First-principles data

| formula | space group | system | functional | formation enthalpy [eV per atom] |
|---|---|---|---|---|
| ZrS2I2 | #12 | ultrathin sheet, thickness 1 layer | MACE-MPA-0+D3(BJ) (machine-learned potential) | -1.13 |